r²SCAN ΔSCF on HSE06 geometries run on a-Al2O3 on a-In3GaZn2O8, O atom (bonded to 3 Al at 1.82 to 1.87 Å; 2.0 Å from the defect's centre; 1.3 Å into the amorphous Al2O3 from the interface) at an O vacancy (charge +2; 0.6 Å into the amorphous In3GaZn2O8 from the interface) in a stack (remark: atoms' shifts narrowly missed their lab check; one small model of the interface; includes a wider rearrangement of the stack; atoms move off their sites) finished: core-level O 1s binding-energy shift (relative to the same atom without the defect) = 2.41 eV
r²SCAN ΔSCF run on ordered Hf0.5Zr0.5O2 (space group #7), Sr_Hf defect, polar orthorhombic phase, Hf and Zr in alternate (001) planes, charge 0, atom: O with 1 O at 1.49 Å, 1 Hf at 2.13 Å, 1 Zr at 2.19 Å and 1 Sr at 2.61 Å, 2.6 Å from the defect (remark: such values missed their lab check; less sure, as charge may have moved towards the hole) finished: core-level O 1s binding-energy shift (relative to the same site in the perfect crystal) = 3.09 eV, core-level O 1s binding-energy shift (relative to the mean over O's sites in the perfect crystal) = 2.87 eV, final-state (screening) part of the O 1s shift (relative to the same site in the perfect crystal) = -0.02 eV
PBEsol ΔSCF on r²SCAN+rVV10 geometries run on hydroxylated wurtzite ZnO(0001), with 5.6 bridging OH per nm², O atom (in HOZn; bonded to H and Zn, and to Zn of the surface) of the adsorbed product of the step O-ZnEt* + OH → O-Zn(OH)* + Et (earlier: ZnEt2 binds at O-H and loses Et as C2H6), coverage 0.92 per nm² (remark: not checked against measurements; the slab has an unscreened polarization field; the product may have lower forms) finished: core-level O 1s binding-energy shift (relative to O bonded to 2 H in gaseous H2O) = -5.09 eV
r²SCAN ΔSCF on HSE06 geometries run on amorphous Hf0.5Zr0.5O2 on amorphous SiO2, O atom (bonded to 2 Hf at 1.91 to 1.98 Å with an angle of 119°; 2.3 Å from the defect's centre; 0.2 Å into the amorphous SiO2 from the interface) at interstitial H (charge -1; 2.5 Å into the amorphous SiO2 from the interface) in a stack (remark: atoms' shifts narrowly missed their lab check; one small model of the interface) finished: core-level O 1s binding-energy shift (relative to the same atom without the defect) = -1.98 eV
LAK ΔSCF on r²SCAN geometries run on TiN(001)/amorphous HfO2/TiN(001), O atom (bonded to 3 Hf at 2.04 to 2.13 Å; 2.0 Å from the defect's centre; 3.5 Å into the amorphous HfO2 from the electrode's outer plane) at interstitial H (1.6 Å into the amorphous HfO2 from the electrode's outer plane) in a stack (remark: atoms' shifts narrowly missed their lab check; one small model of the interface; the stack has a lower, rebuilt form; includes a wider rearrangement of the stack; atoms move off their sites) finished: core-level O 1s binding-energy shift (relative to the same atom without the defect) = -0.09 eV
r²SCAN ΔSCF on r²SCAN+rVV10 geometries run on clean Si(111) 2×2, adatom/rest-atom reconstructed, O atom (bonded to H and C; donating an H bond to O) of intact adsorbed acetylacetone (enol), coverage 0.65 × 10¹⁴ cm⁻² (remark: not checked against measurements; the real surface's full reconstruction is left out; at best metastable, as a reacted form is lower) finished: core-level O 1s binding-energy shift (relative to O bonded to H and C in gaseous Hacac) = -1.85 eV, initial-state part of the O 1s shift (relative to O bonded to H and C in gaseous Hacac) = -0.14 eV, final-state (screening) part of the O 1s shift (relative to O bonded to H and C in gaseous Hacac) = -1.71 eV
PBEsol ΔSCF on r²SCAN geometries run on rock-salt magnesium oxide, Ga_Mg-Ga_Mg pair, charge 0, atom: O with 4 Mg at 1.96 to 2.23 Å and 2 Ga at 2.00 to 2.39 Å, 2.0 Å from the defect (remark: such values missed their lab check) finished: core-level O 1s binding-energy shift (relative to the perfect crystal) = -0.42 eV
PBEsol ΔSCF on HSE06 geometries run on SiO2 on the polar planes of GaN, O atom (bonded to 2 Si at 1.64 to 1.65 Å with an angle of 139°; 2.3 Å from the defect's centre; 2.6 Å into the amorphous SiO2 from the interface at the Ga face (0001) of GaN) at an O vacancy (charge 0; 0.7 Å into the amorphous SiO2 from the interface at the Ga face (0001) of GaN) in a stack (remark: atoms' shifts narrowly missed their lab check; one small model of the interface) finished: core-level O 1s binding-energy shift (relative to the mean line inside the amorphous SiO2 without the defect) = -0.34 eV, initial-state part of the O 1s shift (relative to the mean line inside the amorphous SiO2 without the defect) = 0.21 eV, final-state (screening) part of the O 1s shift (relative to the mean line inside the amorphous SiO2 without the defect) = -0.55 eV
HSE06 ΔSCF on r²SCAN geometries run on amorphous Ga-Zn-O with Ga:Zn = 1:5, O atom (neighbours Zn at 1.92 Å (which has 5 O), Zn at 1.94 Å (4 O), Ga at 1.95 Å (4 O), Zn at 2.02 Å (4 O); 3.64 Å from the defect) at interstitial H (charge -1; as H on metal; nearest metals Zn at 1.6 Å, Ga at 1.7 Å, Ga at 3.1 Å, Zn at 3.2 Å and Zn at 3.4 Å) (remark: not checked against measurements; a learned potential made the glass; usually not the lowest form at this charge; without the cell's charged background, about 0.2 eV higher per unit of positive charge) finished: core-level O 1s binding-energy shift (relative to its element's mean in the defect-free film) = -0.05 eV
HSE06 ΔSCF run on Al2O3/GaN(0001), O atom (bonded to 3 Al at 1.78 to 1.85 Å; 3.5 Å from the defect's centre; 1.4 Å into the amorphous Al2O3 from the interface at the N face (000-1) of GaN) at an N dangling bond (backed by three Ga) with O in place of the N (charge 0; 1.2 Å into the GaN from the interface at the N face (000-1) of GaN) in a stack (remark: atoms' shifts narrowly missed their lab check; one small model of the interface; the glass has partly ordered) finished: core-level O 1s binding-energy shift (relative to the same atom without the defect) = -0.05 eV
HSE06 ΔSCF on r²SCAN geometries run on amorphous Ga-Zn-O with Ga:Zn = 5:1, O atom (neighbours Ga at 1.84 Å (which has 4 O), Ga at 1.87 Å (4 O), Ga at 1.88 Å (5 O); 1.93 Å from the defect) at an O vacancy (charge +2; the missing O was bonded to 3 Ga; nearest metals Ga at 2.0 Å, Ga at 2.1 Å, Ga at 2.7 Å, Ga at 2.9 Å and Ga at 3.3 Å) (remark: not checked against measurements; a learned potential made the glass; includes a lasting rearrangement of the glass; without the cell's charged background, about 0.2 eV higher per unit of positive charge) finished: core-level O 1s binding-energy shift (relative to its element's mean in the defect-free film) = 0.63 eV
HSE06 ΔSCF run on N-incorporated SiO2 on the polar surfaces of 4H-SiC, O atom (bonded to 2 Si at 1.60 to 1.69 Å with an angle of 115°; 2.3 Å from the defect's centre; 2.8 Å into the amorphous SiO2 from the interface at the Si face (0001) of 4H-SiC) at interstitial H (charge -1; 3.1 Å into the amorphous SiO2 from the interface at the Si face (0001) of 4H-SiC) in a stack (remark: atoms' shifts narrowly missed their lab check; one small model of the interface) finished: core-level O 1s binding-energy shift (relative to the mean line inside the amorphous SiO2 without the defect) = -2.21 eV
PBEsol ΔSCF on r²SCAN geometries run on h-boron nitride, Mg_B-O_N pair, at the measured lattice, charge 0, atom: O with 2 B at 1.41 Å and 1 Mg at 1.92 Å, part of the defect (remark: such values missed their lab check) finished: core-level O 1s binding-energy shift (relative to O on N's site at charge +1) = -2.86 eV
HSE06 ΔSCF on r²SCAN geometries run on Ga2O3 in the amorphous state, O atom (neighbours Ga at 1.83 Å (which has 5 O), Ga at 1.92 Å (5 O), Ga at 1.96 Å (5 O); 2.17 Å from the defect) at an O vacancy holding one H (charge +1; as H on metal; the missing O was bonded to 3 Ga; nearest metals Ga at 1.6 Å, Ga at 2.8 Å, Ga at 3.0 Å, Ga at 3.1 Å and Ga at 3.3 Å) (remark: not checked against measurements; a learned potential made the glass; without the cell's charged background, about 0.2 eV higher per unit of positive charge) finished: core-level O 1s binding-energy shift (relative to its element's mean in the defect-free film) = 0.54 eV
r²SCAN ΔSCF run on amorphous In-Zn-O with In:Zn = 1:3, O atom (of those within 4 Å) whose 1s level changes most at an O vacancy holding one H (charge +1) (remark: not checked against measurements; a learned potential made the glass; without the cell's charged background, about 0.2 eV higher per unit of positive charge; some sites aren't minima in HSE06; some sites include a lasting rearrangement of the glass) finished: core-level O 1s binding-energy shift (relative to its element's mean in the defect-free film, mean over 21 sites) = 0.21 eV, core-level O 1s binding-energy shift (relative to its element's mean in the defect-free film, lowest of 21 sites) = -0.46 eV, core-level O 1s binding-energy shift (relative to its element's mean in the defect-free film, highest of 21 sites) = 0.56 eV, core-level O 1s binding-energy shift (relative to its element's mean in the defect-free film, mean over the 4 sites where it's bonded to 2 In and 2 Zn) = 0.16 eV, core-level O 1s binding-energy shift (relative to its element's mean in the defect-free film, mean over the 10 sites where it's bonded to 1 In and 3 Zn) = 0.23 eV, core-level O 1s binding-energy shift (relative to its element's mean in the defect-free film, mean over the 4 sites where it's bonded to 4 Zn) = 0.31 eV
r²SCAN ΔSCF on HSE06 geometries run on In-terminated InP(001) capped with HfO2, O atom (bonded to 1 H at 0.97 Å, 2 In at 2.30 to 2.32 Å and 1 Hf at 2.50 Å; bonded to the added H; 0.3 Å into the amorphous HfO2 from the interface) at interstitial H (charge +1; at the interface) in a stack (remark: atoms' shifts narrowly missed their lab check; one small model of the interface) finished: core-level O 1s binding-energy shift (relative to the same atom without the defect) = 2.22 eV
PBEsol ΔSCF on HSE06+D3(BJ) geometries run on amorphous HfO2/monolayer WSe2 stack, O atom (bonded to 4 Hf at 2.12 to 2.26 Å; 2.4 Å from the defect's centre; 6.5 Å into the amorphous HfO2 from the interface) at an O vacancy (charge 0; 4.2 Å into the amorphous HfO2 from the interface) in a stack (remark: atoms' shifts narrowly missed their lab check; one small model of the interface) finished: core-level O 1s binding-energy shift (relative to the mean line inside the amorphous HfO2 without the defect) = 0.22 eV, initial-state part of the O 1s shift (relative to the mean line inside the amorphous HfO2 without the defect) = 0.28 eV, final-state (screening) part of the O 1s shift (relative to the mean line inside the amorphous HfO2 without the defect) = -0.06 eV
r²SCAN ΔSCF run on monoclinic hafnia, S_O defect, charge +4, on the O site with 3 Hf at 2.04 to 2.14 Å, atom: O with 1 S at 1.63 Å and 3 Hf at 2.21 to 2.40 Å, 1.6 Å from the defect (remark: such values missed their lab check; metastable, as the same atoms form a lower defect) finished: core-level O 1s binding-energy shift (relative to the same site in the perfect crystal) = 3.32 eV, core-level O 1s binding-energy shift (relative to the mean over O's sites in the perfect crystal) = 3.07 eV, initial-state part of the O 1s shift (relative to the same site in the perfect crystal) = 3.24 eV, final-state (screening) part of the O 1s shift (relative to the same site in the perfect crystal) = 0.08 eV
HSE06 ΔSCF on r²SCAN geometries run on amorphous In-Ga oxide (In:Ga = 1:5), O atom (of a hydroxyl; neighbours Ga at 2.00 Å (which has 5 O), In at 2.22 Å (6 O), In at 2.32 Å (5 O); H at 0.991 Å; 0.99 Å from the defect) at interstitial H (charge +1; as a hydroxyl; nearest metals Ga at 2.5 Å, Ga at 2.6 Å, In at 2.8 Å, Ga at 2.8 Å and In at 2.9 Å) (remark: a learned potential made the glass; without the cell's charged background, about 0.2 eV higher per unit of positive charge) finished: core-level O 1s binding-energy shift (relative to its element's mean in the defect-free film) = 1.01 eV
HSE06 ΔSCF on r²SCAN geometries run on amorphous InGaZnO_x (In/Ga/Zn molar ratio 4/2/3), O atom (of those within 4 Å) whose 1s level changes most at an O vacancy holding two H (charge 0) (remark: not checked against measurements; a learned potential made the glass) finished: core-level O 1s binding-energy shift (relative to its element's mean in the defect-free film, mean over 6 sites) = -0.46 eV, core-level O 1s binding-energy shift (relative to its element's mean in the defect-free film, lowest of 6 sites) = -0.74 eV, core-level O 1s binding-energy shift (relative to its element's mean in the defect-free film, highest of 6 sites) = 0.04 eV, scatter (1σ) of the core-level O 1s binding-energy shift (over 6 sites) = 0.31 eV
PBEsol ΔSCF on r²SCAN+rVV10 geometries run on clean Al(111), O atom (in C5H7O2; bonded to C, and to Al of the surface; one of 2 alike) of the adsorbed product of the step Cu(acac)2 → Cu(acac)* + acac*, coverage 0.91 × 10¹⁴ cm⁻² (remark: not checked against measurements; the product may have lower forms) finished: core-level O 1s binding-energy shift (relative to O bonded to 2 H in gaseous H2O, after adding the adsorbate-free surface's work function) = -3.97 eV
r²SCAN ΔSCF run on amorphous Ga-Zn oxide (Ga:Zn = 1:1), O atom (neighbours Ga at 1.88 Å (which has 4 O), Ga at 1.88 Å (4 O), Ga at 1.89 Å (4 O); 2.84 Å from the defect) at an O vacancy holding one H (charge +1; as H on metal; the missing O was bonded to 1 Ga and 3 Zn; nearest metals Zn at 2.0 Å, Zn at 2.0 Å, Ga at 2.1 Å, Zn at 2.1 Å and Ga at 3.2 Å) (remark: not checked against measurements; a learned potential made the glass; without the cell's charged background, about 0.2 eV higher per unit of positive charge) finished: core-level O 1s binding-energy shift (relative to its element's mean in the defect-free film) = 0.54 eV
HSE06 ΔSCF on r²SCAN geometries run on cubic yttria (space group #206), Ca_Y-Si_Y pair, charge 0, on the Y site with 6 O at 2.25 to 2.33 Å, atom: O with 1 Si at 1.67 Å, 2 Y at 2.53 to 2.55 Å and 1 Ca at 2.78 Å, 1.7 Å from the defect (remark: such values missed their lab check) finished: core-level O 1s binding-energy shift (relative to the perfect crystal) = 0.74 eV
r²SCAN ΔSCF on r²SCAN+rVV10 geometries run on chlorinated rutile TiO2(110), with 2.6 terminal Cl and 2.6 bridging Cl per nm², O atom (bonded to H and C; donating an H bond to O) of intact adsorbed HCOOH, coverage 0.87 × 10¹⁴ cm⁻² (remark: not checked against measurements) finished: core-level O 1s binding-energy shift (relative to O bonded to H and C in gaseous HCOOH) = -0.92 eV, initial-state part of the O 1s shift (relative to O bonded to H and C in gaseous HCOOH) = 1.21 eV, final-state (screening) part of the O 1s shift (relative to O bonded to H and C in gaseous HCOOH) = -2.13 eV